Computed values

Crystal	System	Method	Remark	Result
Al substituting for Ni at the Si-terminated NiSi2(111)/N-terminated TiN(111) coincidence interface	solute occupying the most open Ni site, one per 0.88 nm², surface cells matched 7:12, rotated by 10.9°, TiN strained -2.8% and -2.8%	DFT-r2SCAN	not checked against measurements; an idealized interface, with no sites tried inside the TiN	bulk-to-segregation-site energy difference for the solute, substitutional in bulk NiSi2 as reference (negative = exothermic segregation) -1.82 eV
pristine Ir(111) slab	band of the rock of CH3 bonded to C (mixed with the twist of CH2 bonded to C and Ir; the 3rd highest in wavenumber of 3 such; one mode per cell) at the reacting site after the step ZnEt* → Zn* + Et* (earlier: ZnEt2 dissociates at its bond to Et), computational cell 1.0 nm² in area	r2SCAN+rVV10	such values missed their lab check in r2SCAN+rVV10; noisy force constants; the product may have lower forms	vibrational frequency in the harmonic approximation 912 cm^-1; harmonic wavenumber ν̃ of the deuterated analogue (D instead of H) 662 cm^-1
Si–O bond cleavage in the silicon oxynitride cluster model Si(NH2)(OH)2-OSiH3 by H3PO4 in aqueous solution	explicit solvation by 3 further H2O, 1 mol dm⁻³ etchant, associative mechanism as an alternative to the lowest route found	PBE0-D3(BJ)/SMD//B3LYP-D4	this method missed its lab check; rough, as a constrained structure stands in for a saddle	activation free energy at 25 °C (largest rise from the reactants or any earlier minimum) 64.5 kJ mol⁻¹
amorphous Ga-Zn mixed oxide with a molar Ga-to-Zn ratio of 2:1	Ga atom (bonded to 4 O at 1.78 to 1.88 Å), defect-free, melt-quenched sample 4	LAK on r2SCAN geometries	such values missed their lab check; a learned potential made the glass	quadrupole interaction constant C_Q of the ⁷¹Ga nucleus 28.9 MHz